Computed values

compound, space group, method, remark, result
GdB3O6, Cc, r2SCAN meta-GGA, -, largest atomic magnetic moment 6.86 Bohr magnetons; volume magnetization μ_0M 0.00 T; energy advantage of parallel spin alignment over the best alternative arrangement -1.4 meV per magnetic atom
FeCo4Ga, C2/m, r2SCAN meta-GGA, -, largest atomic magnetic moment 3.01 Bohr magnetons; volume magnetization μ_0M 1.67 T; absolute DOS spin polarization at E_F 57 %; energy advantage of parallel spin alignment over the best alternative arrangement 52 meV per magnetic atom
LaCr3O6, Cmcm, r2SCAN+U, -, largest atomic magnetic moment 2.43 Bohr magnetons; volume magnetization μ_0M 0.00 T; energy advantage of parallel spin alignment over the best alternative arrangement -41.1 meV per magnetic atom
Sm2MnN2 (samarium manganese nitride), I4/mmm, r2SCAN meta-GGA, 4f moments left out, largest atomic magnetic moment 3.13 Bohr magnetons; volume magnetization μ_0M 0.00 T; absolute DOS spin polarization at E_F 0.00 %; energy advantage of parallel spin alignment over the best alternative arrangement -29 meV per magnetic atom
TiTaO4 (titanium tantalum oxide), C2, r2SCAN+U, -, largest atomic magnetic moment 0.70 Bohr magnetons; volume magnetization μ_0M 0.00 T; energy advantage of parallel spin alignment over the best alternative arrangement -2 meV per magnetic atom
Co3Ni4Zn intermetallic, I4/mmm, r2SCAN meta-GGA, -, largest atomic magnetic moment 2.06 Bohr magnetons; volume magnetization μ_0M 1.08 T; absolute DOS spin polarization at E_F 55 %; energy advantage of parallel spin alignment over the best alternative arrangement 92 meV per magnetic atom
Cs2NiGeO4, Pca21, r2SCAN+U, the magnetic order is undecided, largest atomic magnetic moment 1.67 Bohr magnetons; volume magnetization μ_0M 0.00 T; energy advantage of parallel spin alignment over the best alternative arrangement -1 meV per magnetic atom
NbCoGe, Pnma, r2SCAN meta-GGA, the magnetic order is undecided, largest atomic magnetic moment 0.55 Bohr magnetons; volume magnetization μ_0M 0.00 T; absolute DOS spin polarization at E_F 0.00 %; energy advantage of parallel spin alignment over the best alternative arrangement -2 meV per magnetic atom
La3ZnTiS7 (lanthanum zinc titanium sulfide), P63, r2SCAN meta-GGA, the magnetic order is undecided, largest atomic magnetic moment 0.85 Bohr magnetons; volume magnetization μ_0M 0.00 T
Ti2FeNiSn2, P-4m2, r2SCAN meta-GGA, the magnetic order is undecided, largest atomic magnetic moment 2.22 Bohr magnetons; volume magnetization μ_0M 0.00 T; absolute DOS spin polarization at E_F 0.00 %; energy advantage of parallel spin alignment over the best alternative arrangement -2 meV per magnetic atom
Co2NiBe6, P-62m, r2SCAN meta-GGA, -, largest atomic magnetic moment 1.25 Bohr magnetons; volume magnetization μ_0M 0.00 T; absolute DOS spin polarization at E_F 0.00 %; energy advantage of parallel spin alignment over the best alternative arrangement -20 meV per magnetic atom
Mn2HF3, P2/m, r2SCAN+U, -, largest atomic magnetic moment 4.25 Bohr magnetons; volume magnetization μ_0M 0.00 T; energy advantage of parallel spin alignment over the best alternative arrangement -35 meV per magnetic atom
TiNb, Pnma, r2SCAN+D4, the magnetic order is undecided, largest atomic magnetic moment 0.31 Bohr magnetons; volume magnetization μ_0M 0.00 T; absolute DOS spin polarization at E_F 0.00 %; energy advantage of parallel spin alignment over the best alternative arrangement -1 meV per magnetic atom
Au10Ga2Al33N35 (gold gallium aluminum nitride), P3m1, r2SCAN meta-GGA, -, largest atomic magnetic moment 0.38 Bohr magnetons; volume magnetization μ_0M 0.01 T; absolute DOS spin polarization at E_F 20 %; energy advantage of parallel spin alignment over the best alternative arrangement 12 meV per magnetic atom
Ba4SrFeTa2O12, C2/m, r2SCAN+U, -, largest atomic magnetic moment 3.38 Bohr magnetons; volume magnetization μ_0M 0.00 T; energy advantage of parallel spin alignment over the best alternative arrangement -3 meV per magnetic atom
TiRu3O8 (titanium ruthenium oxide), P21/c, r2SCAN meta-GGA, -, largest atomic magnetic moment 0.94 Bohr magnetons; volume magnetization μ_0M 0.00 T